Simulation summary

Q: What does PBEsol ΔSCF on r2SCAN+rVV10 geometries give for a C atom (in C3H10HfNO2; bonded to 3 H and N) of the adsorbed product of the step O-Hf(NEtMe)2(OH)* + H2O → O-Hf(NEtMe)(OH)2* + HNEtMe (earlier: Hf(NEtMe)4 binds at O-H and loses NEtMe as HNEtMe, then H2O replaces the grafted group's NEtMe with OH, releasing HNEtMe) on hydroxylated α-cristobalite SiO<sub>2</sub>(101) (single silanols, 4.9 OH/nm²) (coverage 0.61 per nm²) (remark: not checked against measurements; the product may have lower forms)?
A: The C 1s CLS referenced to C bonded to 3 H and N in free Hf(NMeEt)4, average of 4 like atoms is 0.46 eV.